First-principles data

calcium cadmium arsenide (CaCd2As2) in P-3m1
functional: DFT-PBEsol
remark: doubtful: the gap is so narrow that the bands may be inverted
me*: 0.04 m0

RbInSe2 (rubidium indium diselenide) in R-3m
functional: DFT-PBEsol
me*: 0.13 m0